Calculated properties

| formula | space group | case | functional | remark | result |
|---|---|---|---|---|---|
| Ru(CH₃)Cl(CO)₃* → RuCl(CO)₃* + CH₃* on Al/Ru-terminated RuAl(110) | - | - | rev-vdW-DF2 | this method puts whole depositions too far uphill | reaction energy with each species adsorbed separately -0.10 eV |
| aqueous [TiO(C5H7O2)2(H2O)] | - | octahedral, singlet, ligand bound by 4 carbonyl O; ligand, in any protonation state: acetylacetonate | ωB97M-V/SMD//B3LYP-D4 with 12 explicit outer waters | - | intrinsic atomic orbital charge summed over the explicit outer waters -0.20 e |
| vacancy-compensated Nd-doped Pca2₁ ZrO₂, Nd on 6.25% of cation sites and vacancies on 1.56% of O sites | - | (111) film at -2% biaxial strain, one quasi-random Zr30Nd2O63 cell, single domain, axis 1 the long one and 3 along the polarization as counted from fluorite | r²SCAN | not checked against measurements; functionals disagree widely | piezoelectric modulus e33 -1.48 C/m2 |
| reaction Zr(CH3CH(CH2)CH3)Cp2Cl* → ZrCp2Cl* + CH3CH(CH2)CH3* on Al-terminated D023-ZrAl3(110) | - | - | rev-vdW-DF2 | this method puts whole depositions too far uphill | reaction energy with each species adsorbed separately -0.77 eV |
| Ir2Si-terminated MnP-type IrSi(101) / 7.3 O atoms per nm² / Ir2Si-terminated MnP-type IrSi(101) junction | - | listed from the bottom up, close-packed rows parallel, the two leads aligned | PBEsol + SOC + Landauer transport | the same calculation in r2SCAN missed its lab check on sharp joins of pure metals; an idealized interface; may not be converged; a lower structure may exist | AR 10.8 fΩ m²; R̄ 72.8 %; area-normalized Landauer conductance 0.06739 ×10¹⁵ S/m² |
| zincblende ZnS with 4.17% Cd cation substitution | - | stress-free, one quasi-random Zn46Cd2S48 cell | r2SCAN+rVV10 | not checked against measurements | energy relative to the wurtzite phase -5.4 meV per formula unit |
| intermediate of the gas-phase protolysis Ti(N(CH3)2)2Cl2 + N2H4 → Ti(N(CH3)2)2(NH2NH)Cl + HCl | - | singlet, whose only reacting bonds are the old H-N and the new Ti-N | ωB97X-D3(BJ) | - | r(H–Cl) for the bond made in the reaction 2.01 Å; H-Cl Mayer bond order (bond formed by the reaction) 0.26 |
| zinc-blende gallium phosphide | F4̄3m | Cd_Ga-Cd_Ga, charge -1, spin 1/2, about C2v symmetry | PBEsol on HSE06 geometries | - | total spin-up minus spin-down population of the Cd atoms 0.07 electrons; total spin-up minus spin-down population of the Ga atoms 0.09 electrons; total spin-up minus spin-down population of the P atoms 0.84 electrons |
| the reaction CH3OH* → CH2OH* + H* on Mo(110) precovered with 8.9 Cl per nm² | - | 1.12 nm² cell | optB88-vdW//rev-vdW-DF2 | the same calculation in rev-vdW-DF2 missed its lab check on clean surfaces' barriers; the layer rearranges into a higher form than its reference, and a lower one may exist | energy barrier for the surface reaction from the adsorbed initial state 1.65 eV; reverse reaction barrier with respect to separately adsorbed products 0.53 eV; E_a,app (from the gas-phase reactant) 1.40 eV |
| an In dangling bond (backed by two As and one O) near the interface of HfO2 on In-terminated InAs(001) | - | 0.3 Å into the InAs from interface 1, the upper cation-terminated (001) face of InAs against HfO2, total charge 0, reaction: In• + HCl → In-Cl + H | HSE | one path at one site in one model; the released atom ends up bonded, not free; an end point may not be fully relaxed; not checked against measurements | initial-state energy on the reaction path, measured from the bare neutral dangling bond and isolated HCl 1.06 eV; ΔE_TS vs. DB⁰ + HCl(g) 1.15 eV |
| gaseous Nb(SiMe3)F4⁺ | - | doublet, rearranged, cation of: tetrafluoro(trimethylsilyl)niobium | ωB97X-D3(BJ) | - | zero point energy (ZPE) 3.301 eV |
| bare (0001)-oriented Ru | - | band of the antisymmetric Mo-Cl stretch of Cl bonded to Mo and Ru (one mode per cell) at the reacting site after the step MoCl3* → MoCl2* + Cl* (earlier: MoCl5 dissociates at its bond to Cl, then the fragment gives Cl to the face), 1.0 nm² cell | r2SCAN+rVV10 | other bonds also changed, which the equation doesn't show; the product may have lower forms | mean internuclear distance r of the bonds taking part in the stretch 2.350 Å; longitudinal interatomic force constant (Cartesian IFC) of the bond 8.5 eV/Å² |
| layered hexagonal phase of AlN containing calcium at 16.7% and hafnium at 16.7% of the cation sites, constrained to stay flat | - | clamped to the wurtzite phase's (0001) plane at -1% biaxial strain, one quasi-random Al32Ca8Hf8N48 cell | GGA-PBEsol | not checked against measurements | ΔE vs. wurtzite film 331.4 meV per formula unit |
| an O vacancy near the interface of Al2O3 on cation-terminated In0.5Ga0.5As(001) | - | 1.0 Å into the amorphous Al2O3 from interface 1, the upper cation-terminated (001) face of In0.5Ga0.5As against Al2O3, total charge 0, reaction: the O vacancy + H2 → 2 H on its cations | HISS + transition-state theory with a kT/h prefactor | one path at one site in one model; not checked against measurements | log10(k_forward [s⁻¹]), ZPE included, at 125 °C 8.0; log10(k_forward [s⁻¹]), ZPE included, at 400 °C 10.2; log10 k_r (s⁻¹, ZPE-corrected, T = 125 °C) -10.7; log10 k_r (s⁻¹, ZPE-corrected, T = 400 °C) -0.8 |
| Ta₂Si (ditantalum silicide) | I4/mcm | - | RPBE on rescaled r2SCAN geometries | not checked against measurements | bulk ballistic conductance per unit area along [100] at 300 K 0.401 ×10¹⁵ S/m² |
| gaseous AlMe2(CH2SiMe3) | - | name: dimethyl(trimethylsilylmethyl)aluminium | binary-encounter-Bethe (BEB) theory on Hartree-Fock orbitals with an ωB97M-V threshold | this method missed its lab check | maximum total electron-impact ionization cross section 23.6 Å² |
| monoclinic zirconia | - | Bi_Zr center, charge 0, spin 1/2, about C1 symmetry, nucleus: O with 3 Zr at 2.16 to 2.27 Å and 1 Bi at 2.28 Å, 2.28 Å from the atom with the most spin | PBEsol on HSE06 geometries | this charge is never the stable one | ¹⁷O A_iso -17.3 MHz; electron–nuclear dipolar coupling constant T for ¹⁷O (A∥ = A_iso + 2T) -13.8 MHz; ¹⁷O quadrupole coupling constant -1.94 MHz; local spin population from Voronoi analysis 0.091 electrons |
| α-cristobalite SiO₂(101) with single silanols (one OH per surface Si) at 4.9 per nm² | - | reaction O-Co(C5H5)* + NH3 → O-Co(NH2)* + CpH (co-reactant's ligand exchange; following O-H* + CoCp2 → O-Co(C5H5)* + CpH; the grafted Co is bonded to one O and one OH of the surface), 1.63 nm² cell | ωB97M-V//r2SCAN+rVV10 | r2SCAN+rVV10 missed its lab check on barriers; a spin crossing wasn't calculated; the reference surface isn't in its lowest form | activation barrier relative to the adsorbed state 2.04 eV; barrier for the back reaction of the adsorbed products 0.30 eV; overall energy barrier including desorption (largest rise from any state to a later one) 2.23 eV |
| amorphous In-Zn oxide (In:Zn = 1:2) | - | O atom (of a hydroxyl; neighbours Zn at 1.92 Å (which has 4 O), In at 2.14 Å (4 O); H at 0.984 Å; 0.98 Å from the defect) at interstitial H (charge -1; as a hydroxyl; nearest metals Zn at 2.4 Å, Zn at 2.4 Å, In at 2.6 Å, In at 2.7 Å and Zn at 2.7 Å) | LAK on r2SCAN geometries | such values missed their lab check; a learned potential made the glass; it may ionize in a larger cell; metals trap two of the electrons, and in HSE06 such forms are almost never as stable as charge +1; includes a lasting rearrangement of the glass; the sign means little, as η is near 1 | nuclear quadrupole coupling constant C_Q of ¹⁷O -5.56 MHz; η (EFG) 0.76 |
| β-silicon nitride | - | Pd_Si center, charge 0, spin 1, about C1 symmetry, nucleus: N with 2 Si at 1.71 to 1.72 Å and 1 Pd at 1.88 Å, 1.88 Å from the atom with the most spin | PBEsol on HSE06 geometries | the ground state is unsure | ¹⁴N isotropic hyperfine coupling constant 5.62 MHz; axial part b of the ¹⁴N hyperfine interaction (A∥ = a_iso + 2b) 5.49 MHz; ¹⁴N nuclear quadrupole coupling constant 2.07 MHz; local spin population from Voronoi analysis 0.298 electrons |
| a Ga dangling bond (backed by three N) near the interface of SiO2 on the polar faces of Al0.25Ga0.75N | - | 0.6 Å into the Al0.25Ga0.75N from interface 1, the metal face, (0001), of Al0.25Ga0.75N against SiO2, total charge 0, reaction: among the atoms of Ga• + NH3, a step that breaks N-H and forms Ga-H | LC-ωPBE | one path at one site in one model; a more direct path may be much lower; not checked against measurements | ΔE_TS vs. DB⁰ + NH₃(g) 0.26 eV |
| the aqueous cleavage of the Si-Br bond of Si(SiH3)3-Br (a cluster model of silicon after a halogen's etch) by HF2⁻ | - | 6 further explicit waters, etchant at 1 mol/L, associative path | ωB97M-V/C-PCM//B3LYP-D4 | this method missed its lab check | Gibbs free energy of activation ΔG‡ at 25 °C for the greatest climb from the reactants or any previously reached minimum 24.4 kJ/mol; log10 of the per-bond transition state theory rate in s⁻¹ at 25 °C in 1 M etchant 8.5 |
| Ge DB (Ge_2Si back-bonded) near SiO₂/relaxed Si₀.₂₅Ge₀.₇₅(001) | - | 0.5 Å into the Si0.25Ge0.75 from interface 2, total charge 0, reaction: Ge-H → bare Ge + H in a nearby bond | r2SCAN + transition-state theory with a kT/h prefactor | one path at one site in one model; more than one step, with one saddle converged; the same calculation in HSE06 missed its lab check | log10(k_forward [s⁻¹]), ZPE included, at 125 °C -12.1; log10(k_forward [s⁻¹]), ZPE included, at 400 °C -1.7; log10 k_r (s⁻¹, ZPE-corrected, T = 125 °C) 4.6; log10 k_r (s⁻¹, ZPE-corrected, T = 400 °C) 8.2 |
| gaseous SnCl3(hfac) | - | name: trichloro(hexafluoroacetylacetonato)tin | G0W0@ωB97X-D3(BJ)//ωB97X-D3(BJ) | - | binding energy of occupied level 1 counted down from the HOMO, degenerate levels counted once 11.0 eV |